DFT results

VW₄Ge₃ (I4/mcm) / DFT-r2SCAN / enthalpy of formation 0.06 eV per atom
CuSiAsS (P3m1) / DFT-HSE06 / enthalpy of formation -0.36 eV per atom
SrCa₅Ge₂Se₄S₄ (Cm) / r2SCAN+rVV10 / enthalpy of formation -1.84 eV per atom
Rb₂ZnH₄ (Pnma) / DFT-r2SCAN / enthalpy of formation -0.33 eV per atom
CsLi2I3 (Cmcm) / r2SCAN+rVV10 / enthalpy of formation -1.51 eV per atom
Pd6B (Fddd) / DFT-r2SCAN / enthalpy of formation -0.20 eV per atom
ZnGa₆SnAs₈ (F4̄3m) / r2SCAN+rVV10 / enthalpy of formation -0.38 eV per atom
Hf₃Zn₂C₂ (R3̄m) / DFT-r2SCAN / enthalpy of formation -0.68 eV per atom
Cu₂HgSiO₄ (Pmn2₁) / DFT-HSE06 / enthalpy of formation -1.23 eV per atom
Li₂ZrO₃ (Fddd) / DFT-r2SCAN / enthalpy of formation -2.92 eV per atom [measured: Li2ZrO3 (C2/c): formation enthalpy = -1762.3 kJ/mol (298 K)]
Be2Si2SbAs3 (Pmma) / DFT-r2SCAN / enthalpy of formation -0.17 eV per atom
Ga₄Sb₃As (P3m1) / r2SCAN+rVV10 / enthalpy of formation -0.22 eV per atom
cubic SrZrO₃ (Pm3̄m) / r2SCAN+rVV10 / enthalpy of formation -3.61 eV per atom [measured: SrZrO3 (Pnma): formation enthalpy = -422.6 kcal/mol (298 K)]
Sc2HfIr (Cmcm) / DFT-r2SCAN / enthalpy of formation -0.57 eV per atom
hexagonal close-packed Zr / DFT-r2SCAN / enthalpy of formation 0.01 eV per atom
Hf₂Ru₄SnSi (P4/mmm) / DFT-r2SCAN / enthalpy of formation -0.74 eV per atom